Computed values

A Ga atom (bonded to 4 O at 1.83 to 1.87 Å) (the lower in coupling of 2 such) in amorphous gallium zinc oxide with an atomic Ga:Zn ratio of 2:1 (undefected host, quenched structure no. 5) was studied in r²SCAN with semicore states (remark: such values missed their lab check; a learned potential made the glass), where its quadrupole coupling C_Q of ⁷¹Ga equals -14.3 MHz.

A Ga atom (bonded to 4 O; 3.47 Å from the defect) at an O vacancy (charge 0; the missing O was bonded to 3 Ga; nearest metals Ga at 1.2 Å, Ga at 1.7 Å, Ga at 2.6 Å, Ga at 3.1 Å and Ga at 3.1 Å) in amorphous gallium zinc oxide with an atomic Ga:Zn ratio of 5:1 was studied in r2SCAN meta-GGA (remark: such values missed their lab check; a learned potential made the glass; includes a lasting rearrangement of the glass), where its quadrupole coupling C_Q of ⁷¹Ga equals -15.8 MHz and its field-gradient asymmetry η equals 0.46.

A Ga atom (bonded to 5 O; 3.55 Å from the defect) at an O vacancy (charge +2; the missing O was bonded to 1 In and 2 Ga; nearest metals Ga at 2.4 Å, In at 2.5 Å, Ga at 3.4 Å, In at 3.4 Å and Ga at 3.4 Å) in amorphous In-Ga-Zn oxide (In:Ga:Zn = 2:3:1) was studied in HSE06 on r²SCAN geometries (remark: such values missed their lab check; a learned potential made the glass; includes a lasting rearrangement of the glass; the sign means little, as η is near 1), where its quadrupole coupling C_Q of ⁷¹Ga equals 13.1 MHz.

Within r2SCAN meta-GGA, a Ga atom (bonded to 5 O; 2.74 Å from the defect) at interstitial H (charge +1; as a hydroxyl; nearest metals Ga at 2.5 Å, In at 2.6 Å, Ga at 2.6 Å, Ga at 2.7 Å and In at 2.8 Å) in amorphous indium gallium oxide with an atomic In:Ga ratio of 1:5 (remark: such values missed their lab check; a learned potential made the glass) is found to have a quadrupole coupling C_Q of ⁷¹Ga of 9.3 MHz and a field-gradient asymmetry η of 0.23.